Simulation summary

gas-phase oxidative addition RhCp(CO) + PH3 → RhH(PH2)Cp(CO)
functional: ωB97X-D3(BJ)
q_Hirshfeld(Rh) in the first reactant: 0.22 e
P–H interatomic distance for the bond undergoing reaction in the second reactant: 1.42 angstrom
Mayer bond order of the reacting P-H bond in the second reactant: 0.98
q(P) (Hirshfeld, second reactant): 0.02 e

Rh(hfac)(CO) + CH3CH2I → Rh(C2H5)(hfac)I(CO) (gas phase, oxidative addition), hfac: hexafluoroacetylacetonate
functional: ωB97X-D3(BJ)
q_Hirshfeld(Rh) in the first reactant: 0.31 e
C–I interatomic distance for the bond undergoing reaction in the second reactant: 2.13 angstrom
Mayer bond order of the reacting C-I bond in the second reactant: 1.03
second reactant's Hirshfeld charge on the reaction-site carbon atom: -0.08 e

homogeneous gas reaction in which RhCl(CO)2 oxidatively adds HF to afford RhHClF(CO)2
functional: ωB97X-D3(BJ)
q_Hirshfeld(Rh) in the first reactant: 0.27 e
F–H interatomic distance for the bond undergoing reaction in the second reactant: 0.93 angstrom
Mayer bond order of the reacting F-H bond in the second reactant: 0.97
q(F) (Hirshfeld, second reactant): -0.22 e